Simulation summary

InGaAs$_2$ [No. 26] by r2SCAN → ΔH$_f$ -0.40 eV per atom
inverse Heusler Fe$_2$CoGe by PBEsol → ΔH$_f$ -0.20 eV per atom
Bi$_2$Sb$_4$STe$_8$ [No. 8] by LDA (remark: doubtful: it includes the strain energy of another functional's geometry) → ΔH$_f$ -0.16 eV per atom
Ba$_2$HfS$_2$Se$_2$ [No. 139] by PBEsol → ΔH$_f$ -1.94 eV per atom
KRbAl$_2$As$_2$O [No. 2] by HSE06 → ΔH$_f$ -1.25 eV per atom
InBiO4 [Cmmm] by r²SCAN+D3(BJ)-ATM → ΔH$_f$ -1.33 eV per atom
Fe$_3$CoPtNi$_3$ [No. 69] by MS1 (remark: doubtful: it includes the strain energy of another functional's geometry) → ΔH$_f$ -0.15 eV per atom
Sr$_2$Cu$_2$ZnO$_2$S$_2$ [No. 139] by LDA (remark: doubtful: it includes the strain energy of another functional's geometry) → ΔH$_f$ -1.68 eV per atom
Y3Sc5C2N2S4 [Cm] by OFR2 (remark: doubtful: it includes the strain energy of another functional's geometry) → ΔH$_f$ -1.80 eV per atom
La$_2$Pd$_4$Pt$_2$Ga [No. 12] by LDA (remark: doubtful: it includes the strain energy of another functional's geometry) → ΔH$_f$ -0.83 eV per atom
ZnMoF6 [R-3] by HSE06 (remark: doubtful: it includes the strain energy of another functional's geometry) → ΔH$_f$ -2.57 eV per atom
Pt$_3$Cu$_2$Al$_2$ [No. 160] by PBEsol → ΔH$_f$ -0.34 eV per atom
WNi2Si3 [Pmc21] by HSE06 (remark: doubtful: it includes the strain energy of another functional's geometry) → ΔH$_f$ -0.43 eV per atom
Al$_2$YBiO$_6$ [No. 8] by HSE06 → ΔH$_f$ -2.71 eV per atom
La$_6$CO$_5$ [No. 12] by PBEsol → ΔH$_f$ -2.50 eV per atom
SrBi$_2$ZrO$_6$ [No. 146] by MS2 (remark: doubtful: it includes the strain energy of another functional's geometry) → ΔH$_f$ -2.21 eV per atom